Relaxed structures from a DFT study of these cases:
- bis(acetylacetonato)dioxomolybdenum adsorbed on a full inhibitor layer of bis(dimethylamino)dimethylsilane (bound by SiMe2(NMe2)2 → SiC4H12N* + C2H6N*; 1.3 per nm²) on bare W(110)
- the reaction MoO2(acac)2 → MoO(acac)2* + O* (MoO2(acac)2 = bis(acetylacetonato)dioxomolybdenum) at a full inhibitor layer of bis(dimethylamino)dimethylsilane (bound by SiMe2(NMe2)2 → SiC4H12N* + C2H6N*; 1.3 per nm²) on bare W(110)
- the reaction MoO2(acac)2 → C10H13MoO6* + H* (by C-H scission; MoO2(acac)2 = bis(acetylacetonato)dioxomolybdenum) at a full inhibitor layer of bis(dimethylamino)dimethylsilane (bound by SiMe2(NMe2)2 → SiC4H12N* + C2H6N*; 1.3 per nm²) on bare W(110)
- the reaction [C2H6N]* + MoO2(acac)2 → acac* + [C2H6N]MoO2(acac) (MoO2(acac)2 = bis(acetylacetonato)dioxomolybdenum) at a full inhibitor layer of bis(dimethylamino)dimethylsilane (bound by SiMe2(NMe2)2 → SiC4H12N* + C2H6N*; 1.3 per nm²) on bare W(110)
- bis(acetylacetonato)dioxomolybdenum adsorbed on a full inhibitor layer of bis(dimethylamino)dimethylsilane (bound by SiMe2(NMe2)2 → SiC4H12N* + C2H6N*; 1.3 per nm²), less one molecule per cell, on bare W(110)
- the reaction MoO2(acac)2 → C10H13MoO6* + H* (by C-H scission; MoO2(acac)2 = bis(acetylacetonato)dioxomolybdenum) at a full inhibitor layer of bis(dimethylamino)dimethylsilane (bound by SiMe2(NMe2)2 → SiC4H12N* + C2H6N*; 1.3 per nm²), less one molecule per cell, on bare W(110)

They can include metastable forms and reference structures, such as a clean host or a free molecule. Learned potentials proposed many of the starting structures, and made any amorphous part.

A slab (C22H50MoN4O6Si2W84), relaxed in r2SCAN+rVV10 with the first 42 atoms held:
169
Lattice="12.9382 0 0 -5.9863 11.47 0 0 0 30" pbc="T T F"
W 3.862 0.273 6
W 11.586 0.819 6
W 6.373 1.365 6
W 1.159 1.912 6
W 8.883 2.458 6
W 3.669 3.004 6
W -1.545 3.55 6
W 6.179 4.096 6
W 0.965 4.643 6
W 8.69 5.189 6
W 3.476 5.735 6
W -1.738 6.281 6
W 5.986 6.827 6
W 0.772 7.374 6
W 8.497 7.92 6
W 3.283 8.466 6
W -1.931 9.012 6
W 5.793 9.558 6
W 0.579 10.104 6
W -4.635 10.651 6
W 3.09 11.197 6
W 0 0 8.235
W 7.724 0.546 8.235
W 2.51 1.092 8.235
W 10.235 1.639 8.235
W 5.021 2.185 8.235
W -0.193 2.731 8.235
W 7.531 3.277 8.235
W 2.317 3.823 8.235
W 10.042 4.37 8.235
W 4.828 4.916 8.235
W -0.386 5.462 8.235
W 7.338 6.008 8.235
W 2.124 6.554 8.235
W -3.09 7.101 8.235
W 4.635 7.647 8.235
W -0.579 8.193 8.235
W 7.145 8.739 8.235
W 1.931 9.285 8.235
W -3.283 9.832 8.235
W 4.441 10.378 8.235
W -0.772 10.924 8.235
W -1.723 6.269 10.436
W 5.771 9.571 10.438
W 3.854 0.276 10.475
W 11.57 0.808 10.459
W 6.386 1.363 10.465
W 1.172 1.928 10.481
W 8.877 2.454 10.477
W 3.67 2.993 10.496
W -1.541 3.545 10.462
W 6.196 4.12 10.496
W 0.974 4.638 10.457
W 8.702 5.197 10.5
W 3.477 5.714 10.471
W 5.997 6.842 10.477
W 0.787 7.388 10.461
W 8.486 7.902 10.514
W 3.291 8.486 10.484
W -1.951 8.998 10.469
W 0.565 10.104 10.48
W -4.64 10.653 10.468
W 3.066 11.176 10.497
W 12.929 0.015 12.557
W 10.245 1.64 12.583
W -0.196 2.726 12.605
W 7.523 3.268 12.625
W 10.07 4.355 12.629
W 4.832 4.927 12.617
W -0.364 5.449 12.564
W 2.146 6.538 12.581
W 4.577 7.647 12.579
W -0.524 8.152 12.63
W 7.07 8.803 12.646
W -0.804 10.937 12.576
W 7.705 0.566 12.7
W 2.504 1.035 12.716
W 4.988 2.213 12.675
W -3.002 7.033 12.691
W -3.299 9.783 12.671
W 2.297 3.848 12.787
W 1.898 9.32 12.823
W 4.424 10.39 12.756
W 7.392 6.057 12.936
O -3.218 8.363 14.177
O 7.251 7.665 14.267
N 0.254 8.74 14.491
H 1.913 0.101 14.61
H 7.502 1.353 14.749
H -0.504 10.749 14.671
Si 3.51 2.3 14.828
H 6.834 3.364 14.887
H 8.608 3.722 14.916
N 7.315 5.396 15.01
Si 2.7 10.448 14.981
N 4.533 10.652 14.997
H 10.537 1.28 15.072
H 0.552 2.419 15.075
N 2.271 3.662 15.083
H 1.466 7.151 15.123
H 5.288 4.988 15.207
C -0.529 9.759 15.194
C 2.526 0.718 15.323
C 7.635 4.015 15.315
H -0.27 6.846 15.343
H 12.101 0.518 15.363
H 3.486 5.371 15.398
Mo 8.792 7.036 15.429
C 0.515 7.609 15.4
H 4.825 8.593 15.358
H -1.558 9.439 15.361
H 6.292 9.576 15.379
C 7.924 0.649 15.502
H 0.279 4.121 15.511
H 5.721 6.685 15.534
C 11.024 0.426 15.553
H 11.146 3.09 15.625
C 0.964 3.276 15.622
O 10.02 5.34 15.565
H 3.248 0.014 15.741
C 6.034 5.655 15.666
C 5.244 9.552 15.665
C 2.71 4.807 15.903
H 7.077 0.413 16.15
H 1.805 0.993 16.094
H 8.632 1.25 16.077
H 1.86 5.472 16.053
H -0.086 10.011 16.166
O 8.16 8.88 16.331
H 5.273 1.497 16.36
C 4.598 2.354 16.386
H 7.634 3.815 16.395
H 0.584 7.943 16.439
H 5.197 3.253 16.499
H 10.84 0.478 16.639
C 10.881 3.444 16.625
C -2.243 4.92 16.567
H 1.034 3.013 16.69
H 6.081 5.413 16.736
O -2.59 7.736 16.693
H 2.881 8.545 16.707
C 2.542 9.58 16.684
H 5.164 9.64 16.757
H 9.924 2.984 16.889
H 3.061 4.477 16.889
H 1.528 9.617 17.077
H -5.7 11.078 17.148
H 3.949 2.25 17.265
O 8.245 6.191 17.3
H -1.306 3.14 17.353
H 3.165 10.157 17.378
C -1.866 7.124 17.539
C -1.695 5.741 17.555
C 7.927 9.098 17.557
C -5.177 10.542 17.937
H -4.181 10.986 18.026
H -0.95 8.955 18.14
H -1.084 5.291 18.326
C 7.981 6.764 18.401
C -1.205 7.988 18.573
C 7.837 8.14 18.578
H 7.24 10.66 18.886
H -0.317 7.521 18.998
H 7.009 5.131 19.361
H -1.923 8.172 19.379
C 7.821 5.833 19.568
H 7.611 8.496 19.574
H 8.735 5.243 19.67
H 7.616 6.357 20.498

A slab (C22H50MoN4O6Si2W84), relaxed in r2SCAN+rVV10 with the first 42 atoms held:
169
Lattice="12.9382 0 0 -5.9863 11.47 0 0 0 30" pbc="T T F"
W 3.862 0.273 6
W 11.586 0.819 6
W 6.373 1.365 6
W 1.159 1.912 6
W 8.883 2.458 6
W 3.669 3.004 6
W -1.545 3.55 6
W 6.179 4.096 6
W 0.965 4.643 6
W 8.69 5.189 6
W 3.476 5.735 6
W -1.738 6.281 6
W 5.986 6.827 6
W 0.772 7.374 6
W 8.497 7.92 6
W 3.283 8.466 6
W -1.931 9.012 6
W 5.793 9.558 6
W 0.579 10.104 6
W -4.635 10.651 6
W 3.09 11.197 6
W 0 0 8.235
W 7.724 0.546 8.235
W 2.51 1.092 8.235
W 10.235 1.639 8.235
W 5.021 2.185 8.235
W -0.193 2.731 8.235
W 7.531 3.277 8.235
W 2.317 3.823 8.235
W 10.042 4.37 8.235
W 4.828 4.916 8.235
W -0.386 5.462 8.235
W 7.338 6.008 8.235
W 2.124 6.554 8.235
W -3.09 7.101 8.235
W 4.635 7.647 8.235
W -0.579 8.193 8.235
W 7.145 8.739 8.235
W 1.931 9.285 8.235
W -3.283 9.832 8.235
W 4.441 10.378 8.235
W -0.772 10.924 8.235
W -1.724 6.27 10.435
W 5.771 9.571 10.438
W 3.854 0.277 10.476
W 11.569 0.808 10.46
W 6.386 1.363 10.465
W 1.172 1.928 10.481
W 8.877 2.455 10.476
W 3.67 2.994 10.496
W -1.542 3.545 10.461
W 6.196 4.12 10.498
W 0.974 4.638 10.456
W 8.702 5.197 10.5
W 3.476 5.714 10.471
W 5.998 6.842 10.477
W 0.787 7.388 10.461
W 8.486 7.903 10.515
W 3.292 8.485 10.484
W -1.951 8.998 10.469
W 0.565 10.104 10.48
W -4.64 10.653 10.468
W 3.066 11.176 10.497
W -0.009 0.016 12.559
W 10.245 1.641 12.583
W -0.195 2.727 12.604
W 7.523 3.269 12.626
W 10.071 4.355 12.627
W 4.831 4.928 12.617
W -0.365 5.45 12.564
W 2.145 6.537 12.581
W 4.576 7.647 12.579
W -0.525 8.153 12.629
W 7.069 8.805 12.646
W -0.805 10.937 12.577
W 7.706 0.566 12.698
W 2.503 1.036 12.715
W 4.987 2.212 12.675
W -3.003 7.034 12.691
W -3.298 9.785 12.672
W 2.296 3.847 12.785
W 1.896 9.319 12.823
W 4.423 10.391 12.757
W 7.391 6.057 12.934
O -3.223 8.366 14.177
O 7.247 7.664 14.266
N 0.256 8.74 14.49
H 1.9 0.112 14.619
H -0.503 10.749 14.675
H 7.504 1.349 14.755
Si 3.509 2.299 14.83
H 6.842 3.361 14.868
H 8.616 3.726 14.919
N 7.315 5.394 15.006
Si 2.701 10.446 14.983
N 4.533 10.652 14.996
H 10.538 1.28 15.076
H 0.549 2.427 15.076
N 2.272 3.665 15.082
H 1.457 7.14 15.115
H 5.288 4.982 15.201
C -0.527 9.758 15.195
C 2.52 0.723 15.33
C 7.637 4.013 15.307
H -0.28 6.851 15.344
H 12.102 0.517 15.362
H 3.484 5.379 15.388
Mo 8.789 7.038 15.428
C 0.512 7.606 15.397
H 4.826 8.593 15.356
H -1.556 9.437 15.362
H 6.293 9.577 15.376
C 7.925 0.646 15.508
H 0.281 4.131 15.505
H 5.717 6.679 15.531
C 11.025 0.426 15.554
H 11.145 3.097 15.623
C 0.963 3.285 15.62
O 10.019 5.344 15.567
H 3.238 0.013 15.745
C 6.033 5.649 15.662
C 5.245 9.552 15.664
C 2.715 4.81 15.9
H 1.805 1.004 16.104
H 8.633 1.246 16.084
H 1.865 5.472 16.062
H 7.078 0.408 16.156
H -0.083 10.007 16.168
O 8.157 8.882 16.33
H 5.27 1.493 16.361
C 4.597 2.351 16.388
H 7.623 3.806 16.387
H 0.59 7.939 16.437
H 5.2 3.249 16.5
H 10.843 0.475 16.64
C 10.882 3.447 16.624
C -2.246 4.924 16.57
H 1.031 3.025 16.689
H 6.079 5.405 16.731
O -2.594 7.739 16.694
H 2.883 8.538 16.703
C 2.545 9.574 16.683
H 5.167 9.641 16.756
H 9.926 2.984 16.889
H 3.077 4.479 16.882
H 1.532 9.611 17.078
H -5.692 11.083 17.147
H 3.95 2.25 17.268
O 8.237 6.192 17.297
H -1.304 3.144 17.35
H 3.17 10.148 17.378
C -1.876 7.126 17.546
C -1.704 5.744 17.562
C 7.924 9.099 17.555
C -5.173 10.543 17.937
H -4.175 10.983 18.028
H -0.903 8.932 18.134
H -1.097 5.293 18.335
C 7.96 6.763 18.395
C -1.223 7.992 18.584
C 7.822 8.14 18.575
H 7.243 10.663 18.885
H -0.379 7.499 19.063
H 6.957 5.136 19.329
H -1.97 8.236 19.346
C 7.773 5.828 19.555
H 7.59 8.495 19.569
H 8.678 5.227 19.669
H 7.557 6.349 20.485

A slab (C22H50MoN4O6Si2W84, net moment 1 μB), relaxed in r2SCAN+rVV10 with the first 42 atoms held:
169
Lattice="12.9382 0 0 -5.9863 11.47 0 0 0 30" pbc="T T F"
W 3.862 0.273 6
W 11.586 0.819 6
W 6.373 1.365 6
W 1.159 1.912 6
W 8.883 2.458 6
W 3.669 3.004 6
W -1.545 3.55 6
W 6.179 4.096 6
W 0.965 4.643 6
W 8.69 5.189 6
W 3.476 5.735 6
W -1.738 6.281 6
W 5.986 6.827 6
W 0.772 7.374 6
W 8.497 7.92 6
W 3.283 8.466 6
W -1.931 9.012 6
W 5.793 9.558 6
W 0.579 10.104 6
W -4.635 10.651 6
W 3.09 11.197 6
W 0 0 8.235
W 7.724 0.546 8.235
W 2.51 1.092 8.235
W 10.235 1.639 8.235
W 5.021 2.185 8.235
W -0.193 2.731 8.235
W 7.531 3.277 8.235
W 2.317 3.823 8.235
W 10.042 4.37 8.235
W 4.828 4.916 8.235
W -0.386 5.462 8.235
W 7.338 6.008 8.235
W 2.124 6.554 8.235
W -3.09 7.101 8.235
W 4.635 7.647 8.235
W -0.579 8.193 8.235
W 7.145 8.739 8.235
W 1.931 9.285 8.235
W -3.283 9.832 8.235
W 4.441 10.378 8.235
W -0.772 10.924 8.235
W -1.725 6.271 10.436
W 5.774 9.571 10.44
W 3.854 0.276 10.477
W 11.571 0.808 10.459
W 6.386 1.364 10.465
W 1.172 1.928 10.481
W 8.877 2.454 10.475
W 3.67 2.994 10.496
W -1.542 3.545 10.461
W 6.195 4.119 10.496
W 0.974 4.639 10.457
W 8.699 5.197 10.497
W 3.476 5.715 10.471
W 5.998 6.842 10.478
W 0.787 7.389 10.463
W 8.485 7.903 10.516
W 3.292 8.486 10.485
W -1.951 8.998 10.469
W 0.566 10.104 10.48
W -4.638 10.654 10.468
W 3.067 11.175 10.496
W 12.929 0.015 12.558
W 10.243 1.642 12.582
W -0.195 2.726 12.604
W 7.524 3.272 12.622
W 10.074 4.357 12.619
W 4.835 4.931 12.617
W -0.365 5.449 12.566
W 2.146 6.537 12.582
W 4.576 7.65 12.581
W -0.526 8.155 12.631
W 7.077 8.806 12.645
W -0.802 10.937 12.578
W 7.705 0.566 12.698
W 2.505 1.038 12.715
W 4.988 2.214 12.675
W -3.009 7.036 12.692
W -3.293 9.784 12.669
W 2.297 3.847 12.785
W 1.898 9.32 12.824
W 4.423 10.392 12.759
W 7.383 6.06 12.935
O -3.179 8.353 14.196
O 7.252 7.666 14.277
N 0.252 8.745 14.492
H 1.903 0.11 14.61
H -0.499 10.757 14.673
H 7.496 1.354 14.751
Si 3.513 2.299 14.829
H 6.866 3.363 14.882
H 8.637 3.738 14.928
N 7.328 5.398 15.014
Si 2.697 10.453 14.981
N 4.528 10.664 14.997
H 10.533 1.295 15.077
H 0.55 2.432 15.083
N 2.277 3.665 15.083
H 1.451 7.147 15.125
H 5.305 4.976 15.207
C -0.528 9.767 15.195
C 2.52 0.722 15.324
C 7.659 4.02 15.319
H -0.286 6.857 15.345
H 12.096 0.53 15.364
H 3.503 5.368 15.389
C 0.504 7.614 15.402
H 4.823 8.606 15.355
H -1.558 9.449 15.359
H 6.289 9.59 15.369
C 7.92 0.652 15.505
H 0.288 4.137 15.511
H 5.722 6.675 15.542
Mo 8.787 7.062 15.471
C 11.019 0.438 15.555
H 11.144 3.134 15.64
C 0.969 3.288 15.625
O 10.016 5.381 15.598
H 3.236 0.012 15.743
C 6.044 5.646 15.672
C 5.243 9.565 15.662
C 2.724 4.811 15.897
H 1.879 5.482 16.046
H 1.8 1.003 16.093
H 8.628 1.255 16.079
H 7.075 0.414 16.154
H -0.085 10.017 16.168
O 8.119 8.897 16.342
H 5.263 1.483 16.369
C 4.596 2.347 16.392
H 7.647 3.816 16.399
H 0.576 7.947 16.441
H 5.206 3.24 16.501
H 10.835 0.488 16.641
C 10.886 3.482 16.645
C -2.237 4.959 16.596
H 1.039 3.03 16.695
H 6.09 5.399 16.741
O -2.613 7.768 16.733
H 2.881 8.545 16.702
C 2.543 9.581 16.682
H 5.169 9.653 16.754
H 9.93 3.019 16.909
H 3.073 4.482 16.885
H 1.529 9.617 17.077
H -5.702 11.108 17.149
H 3.948 2.254 17.272
O 8.221 6.216 17.328
H -1.297 3.173 17.365
H 3.166 10.155 17.378
C -1.686 5.78 17.58
C -1.872 7.161 17.572
C 7.911 9.127 17.571
C -5.182 10.574 17.941
H -4.182 11.012 18.026
H -0.94 8.988 18.156
H -1.064 5.333 18.343
C 7.964 6.798 18.428
C -1.214 8.031 18.601
C 7.833 8.175 18.6
H 7.238 10.701 18.89
H -0.336 7.558 19.041
H 6.986 5.169 19.385
H -1.937 8.239 19.397
C 7.796 5.871 19.596
H 7.617 8.538 19.595
H 8.708 5.281 19.708
H 7.584 6.399 20.523

A slab (C22H50MoN4O6Si2W84), relaxed in r2SCAN+rVV10 with the first 42 atoms held:
169
Lattice="12.9382 0 0 -5.9863 11.47 0 0 0 30" pbc="T T F"
W 3.862 0.273 6
W 11.586 0.819 6
W 6.373 1.365 6
W 1.159 1.912 6
W 8.883 2.458 6
W 3.669 3.004 6
W -1.545 3.55 6
W 6.179 4.096 6
W 0.965 4.643 6
W 8.69 5.189 6
W 3.476 5.735 6
W -1.738 6.281 6
W 5.986 6.827 6
W 0.772 7.374 6
W 8.497 7.92 6
W 3.283 8.466 6
W -1.931 9.012 6
W 5.793 9.558 6
W 0.579 10.104 6
W -4.635 10.651 6
W 3.09 11.197 6
W 0 0 8.235
W 7.724 0.546 8.235
W 2.51 1.092 8.235
W 10.235 1.639 8.235
W 5.021 2.185 8.235
W -0.193 2.731 8.235
W 7.531 3.277 8.235
W 2.317 3.823 8.235
W 10.042 4.37 8.235
W 4.828 4.916 8.235
W -0.386 5.462 8.235
W 7.338 6.008 8.235
W 2.124 6.554 8.235
W -3.09 7.101 8.235
W 4.635 7.647 8.235
W -0.579 8.193 8.235
W 7.145 8.739 8.235
W 1.931 9.285 8.235
W -3.283 9.832 8.235
W 4.441 10.378 8.235
W -0.772 10.924 8.235
W 3.861 0.286 10.464
W 11.573 0.792 10.473
W 6.385 1.373 10.459
W 1.165 1.927 10.479
W 8.875 2.445 10.469
W 3.661 2.994 10.484
W -1.541 3.545 10.451
W 6.19 4.113 10.495
W 0.965 4.646 10.461
W 8.686 5.188 10.502
W 3.476 5.72 10.465
W -1.731 6.295 10.477
W 6.003 6.838 10.497
W 0.785 7.385 10.452
W 8.479 7.892 10.492
W 3.303 8.48 10.47
W -1.936 9.007 10.457
W 5.789 9.553 10.468
W 0.564 10.112 10.466
W -4.645 10.643 10.475
W 3.079 11.186 10.486
W 10.226 1.637 12.579
W -0.207 2.704 12.598
W 10.093 4.347 12.598
W 4.791 4.943 12.605
W -0.35 5.45 12.573
W 2.112 6.594 12.599
W 4.599 7.652 12.587
W 1.91 9.29 12.65
W -3.295 9.81 12.567
W -0.803 10.921 12.577
W 6.921 11.457 12.583
W 7.678 0.595 12.69
W 2.507 1.072 12.722
W 4.964 2.229 12.68
W 7.463 3.281 12.686
W -2.996 7.102 12.698
W -0.583 8.216 12.71
W 7.173 8.729 12.705
W 2.276 3.855 12.757
W 4.411 10.38 12.814
W 7.381 6.017 12.899
H 9.215 5.798 13.749
H 1.834 0.085 14.414
N -1.709 7.681 14.464
N 7.622 4.317 14.557
H 6.385 8.467 14.611
H 9.741 3.812 14.661
H 7.349 1.391 14.781
Si 3.421 2.326 14.848
H -0.99 5.7 14.765
C 7.105 7.626 14.81
H 10.066 1.4 14.946
H -2.828 9.448 14.892
Si 2.418 10.411 14.867
H 0.423 2.568 15.036
N 2.205 3.73 15.013
H 5.582 4.293 15.046
H 6.471 6.736 14.969
N 4.221 10.752 15.069
C 2.364 0.756 15.167
C 8.875 4.101 15.299
C -1.201 6.619 15.338
H 11.662 0.759 15.447
H 3.699 5.18 15.431
C -2.064 8.804 15.35
C 7.524 0.525 15.459
C 10.583 0.622 15.536
C 6.544 4.134 15.531
H 2.04 5.77 15.511
C 0.9 3.383 15.599
H 0.247 4.257 15.567
H -1.197 9.431 15.591
H 3.061 0.081 15.661
C 2.689 4.916 15.743
H 4.621 8.776 15.714
H 6.533 0.22 15.799
H 1.558 0.991 15.861
H 6.553 3.115 15.926
H 9.199 4.967 15.878
H -0.286 6.932 15.856
H 5.959 9.937 15.915
H 8.766 3.235 15.965
C 7.798 7.955 16.036
C 4.882 9.801 15.978
H -1.957 6.334 16.084
H 2.416 8.25 16.17
H 8.084 0.936 16.306
H -2.491 8.435 16.287
H 0.873 9.096 16.262
C 1.955 9.232 16.281
O 8.038 9.224 16.282
H 6.621 4.821 16.383
H 10.304 0.765 16.589
C 4.217 2.331 16.576
H 1.005 3.052 16.641
H 4.991 1.568 16.658
H 7.903 5.953 16.708
H 2.671 4.736 16.826
H 4.634 3.29 16.874
C 8.142 6.964 16.969
H 4.585 9.991 17.015
H 3.423 2.06 17.279
H 2.227 9.654 17.256
O 0.306 0.049 17.576
O -3.071 10.822 17.81
Mo -4.65 10.222 17.999
C 8.788 7.175 18.177
O 6.472 9.048 18.509
H 8.972 5.052 18.561
O -3.855 8.331 18.637
H 5.281 6.734 18.908
C 9.192 6.01 19.031
H 4.12 8.037 19.077
H -2.678 6.075 19.247
C 4.984 7.566 19.552
C 6.115 8.55 19.606
H 8.671 6.07 19.991
O -4.699 10.493 20.005
H 4.703 7.187 20.532
C 6.707 8.885 20.841
C 7.689 9.852 20.975
H 6.328 8.419 21.74
C -4.747 10.254 22.326
H -3.674 10.056 22.377
H -4.879 11.329 22.455
H 7.683 9.723 23.128

A slab (C22H50MoN4O6Si2W84), relaxed in r2SCAN+rVV10 with the first 42 atoms held:
169
Lattice="12.9382 0 0 -5.9863 11.47 0 0 0 30" pbc="T T F"
W 3.862 0.273 6
W 11.586 0.819 6
W 6.373 1.365 6
W 1.159 1.912 6
W 8.883 2.458 6
W 3.669 3.004 6
W -1.545 3.55 6
W 6.179 4.096 6
W 0.965 4.643 6
W 8.69 5.189 6
W 3.476 5.735 6
W -1.738 6.281 6
W 5.986 6.827 6
W 0.772 7.374 6
W 8.497 7.92 6
W 3.283 8.466 6
W -1.931 9.012 6
W 5.793 9.558 6
W 0.579 10.104 6
W -4.635 10.651 6
W 3.09 11.197 6
W 0 0 8.235
W 7.724 0.546 8.235
W 2.51 1.092 8.235
W 10.235 1.639 8.235
W 5.021 2.185 8.235
W -0.193 2.731 8.235
W 7.531 3.277 8.235
W 2.317 3.823 8.235
W 10.042 4.37 8.235
W 4.828 4.916 8.235
W -0.386 5.462 8.235
W 7.338 6.008 8.235
W 2.124 6.554 8.235
W -3.09 7.101 8.235
W 4.635 7.647 8.235
W -0.579 8.193 8.235
W 7.145 8.739 8.235
W 1.931 9.285 8.235
W -3.283 9.832 8.235
W 4.441 10.378 8.235
W -0.772 10.924 8.235
W 3.866 0.283 10.464
W 11.573 0.807 10.462
W 6.395 1.357 10.458
W 1.168 1.932 10.476
W 8.889 2.466 10.49
W 3.662 2.989 10.482
W -1.547 3.551 10.471
W 6.187 4.104 10.487
W 0.965 4.639 10.458
W 8.698 5.195 10.513
W 3.465 5.723 10.474
W -1.742 6.264 10.46
W 5.98 6.833 10.478
W 0.778 7.389 10.46
W 8.47 7.899 10.495
W 3.281 8.482 10.468
W -1.952 8.994 10.461
W 5.768 9.552 10.459
W 0.566 10.099 10.483
W -4.632 10.657 10.457
W 3.072 11.173 10.496
W -0.005 0.027 12.55
W 10.245 1.65 12.587
W -0.205 2.744 12.609
W 7.524 3.246 12.627
W 4.764 4.829 12.602
W -0.371 5.458 12.575
W 2.155 6.54 12.576
W 4.638 7.608 12.637
W -0.558 8.143 12.639
W 7.165 8.818 12.645
W -3.257 9.814 12.61
W -0.787 10.938 12.581
W 7.716 0.538 12.703
W 2.508 1.03 12.701
W 4.973 2.184 12.685
W -3.071 7.062 12.72
W 4.437 10.384 12.74
W 2.282 3.818 12.796
W 10.075 4.384 12.763
W 1.91 9.307 12.807
W 7.286 5.954 12.867
O 6.243 7.519 13.844
O -4.088 8.476 13.941
N 0.324 8.727 14.459
H 1.927 0.087 14.616
H 8.352 3.586 14.597
H 7.534 1.353 14.722
H -0.459 10.718 14.68
Si 3.577 2.238 14.867
N 7.227 5.366 14.941
H 6.574 3.372 14.979
Si 2.709 10.429 14.977
N 4.544 10.579 14.985
H 10.577 1.185 15.052
H 0.627 2.31 15.099
N 2.312 3.593 15.068
O 10.179 5.018 15.113
H 1.706 7.261 15.056
C 7.482 3.956 15.195
Mo 8.904 6.716 15.23
H 0.011 6.766 15.25
C -0.452 9.728 15.201
C 2.57 0.654 15.343
H 3.466 5.35 15.334
C 0.704 7.605 15.335
H 12.138 0.414 15.356
H 11.351 2.795 15.445
H 4.754 8.522 15.406
H -1.472 9.392 15.387
H 6.264 9.433 15.366
C 11.057 0.337 15.541
C 7.953 0.646 15.476
H 0.327 4.014 15.511
H 5.23 5.124 15.488
C 1.024 3.183 15.628
C 5.219 9.469 15.669
H -2.689 11.394 15.702
C 6.097 5.698 15.821
H 5.866 6.755 15.792
C 2.712 4.772 15.859
H 8.672 1.244 16.042
H 1.84 5.413 15.99
H 7.106 0.428 16.13
H 1.881 0.899 16.155
H 7.777 3.758 16.233
C -2.039 4.705 16.154
H 0.011 9.981 16.161
O 7.922 8.182 16.276
C 11.033 3.252 16.382
O -2.464 7.628 16.356
H 0.741 7.912 16.382
H 5.257 1.457 16.51
C 4.576 2.31 16.487
H 10.873 0.396 16.627
H 10.039 2.859 16.616
H 5.166 3.214 16.624
H 1.111 2.942 16.699
C 2.556 9.622 16.717
H 6.325 5.399 16.849
H 2.906 8.593 16.789
H 5.169 9.602 16.756
H 3.076 4.479 16.851
C -1.456 5.6 17.046
O 8.705 5.661 17.075
C -1.695 6.98 17.131
H 1.551 9.669 17.129
H 7.407 10.447 17.103
H -1.22 3.003 17.19
H 3.884 2.213 17.332
H 3.185 10.237 17.371
C 7.917 8.412 17.534
H -0.835 5.161 17.817
H -0.881 8.783 17.947
C 7.721 9.843 17.951
C 8.464 6.118 18.244
C -1.086 7.761 18.262
H -4.265 10.241 18.315
C 8.118 7.438 18.521
H -0.178 7.298 18.646
H 6.996 9.934 18.763
H -1.821 7.811 19.072
H 7.853 4.305 19.18
H 9.573 4.645 19.308
C 8.581 5.105 19.345
H 8.008 7.735 19.556
H 8.414 5.538 20.329
